At the mBEEF level, NbSn$_3$S$_8$ [P-3m1, trigonal] (at 2 GPa) shows a density of states within about 0.4 eV of the Fermi energy of 0.289 states/eV per atom.
At the DFT-HSE06 level, WS$_3$ [Imma, orthorhombic] shows a density of states within about 0.4 eV of the Fermi energy of 0.414 states/eV per atom and a highest Γ-point phonon frequency of the simulation cell of 505.6 cm-1.
At the DFT-r2SCAN level, HgGaAlS$_3$Se [P1, triclinic] (-2% biaxial strain in the (010) plane) shows a total energy per atom referenced to zero strain of 4.849 meV atom⁻¹ and an average in-plane stress (tensile positive) of -1.662 GPa.
At the PET-OMat-S (machine-learned potential) level, CaGa2Te4 [P-42m] shows a bulk elastic modulus of 24 GPa.
At the DFT-PBEsol level, SrCaO$_2$ [I4$_1$/amd, tetragonal] shows an ε$_s$ of 23.
At the DFT-r2SCAN level, Sn$_3$GeO$_8$ [P-4m2, tetragonal] (+2% biaxial strain in the (110) plane) shows an ε$_s$ of 15.
According to DFT-r2SCAN, BeZnSe$_2$ [P-4m2, tetragonal] (-1% uniaxial strain along [001]) has a cell length a of 3.827 angstrom, a lattice parameter c of 5.411 angstrom, a ρ$_{calc}$ of 4.867 g cm⁻³, an average nearest-neighbor distance ⟨d$_{NN}$⟩ of 2.307 angstrom, a smallest first-neighbour distance of zinc of 2.425 angstrom and a longest Zn bond length in the first coordination shell of 2.425 angstrom.
According to evGW0@r²SCAN, SnSi$_7$ [Cm, monoclinic] has a theoretical bandgap energy of 0.9 eV.
At the vdW-DF3-opt1 level, SnGeBi2Te5 [R3m] (+2.4% uniaxial strain along [1-100]) shows an average volume per atom of 33 Å³/atom.
At the optB86b-vdW level, CaGeSe$_2$ [Pm, monoclinic] shows an average volume per atom of 25 Å³/atom.
At the HISS level, gamma-TiAl [P4/mmm] (-3% uniaxial strain along [001], other dimensions held) shows a theoretical bandgap energy of 0.0 eV. In the lab, unstrained TiAl (phase not stated) shows a band gap of 0 eV (metallic, no gap).
At the r²SCAN+D3(BJ) level, Zr2SnS2Se4 [P3m1] (+2.4% uniaxial strain along [11-20]) shows a cell length a of 3.762 angstrom, a lattice parameter c of 18.14 angstrom, a ρ$_{calc}$ of 5.015 g cm⁻³, an average nearest-neighbor distance ⟨d$_{NN}$⟩ of 2.631 angstrom, a smallest first-neighbour distance of sulfur of 2.561 angstrom and a longest S bond length in the first coordination shell of 2.627 angstrom.